First-principles data

Calculations on an O atom (bonded to 1 In and 2 Zn; 2.24 Å from the defect) at interstitial H (charge -1; as a hydroxyl; nearest metals Ga at 2.3 Å, Zn at 2.4 Å, In at 2.6 Å, Zn at 2.9 Å and In at 3.0 Å) in underdense amorphous InGaZnO4 of density 4.75 g/cm³ with DFT-r2SCAN (remark: such values missed their lab check; a learned potential made the glass; metals trap two of the electrons, and in HSE06 such forms are almost never as stable as charge +1) yield a quadrupole coupling C_Q of ¹⁷O of 4.49 MHz and a field-gradient asymmetry η of 0.72.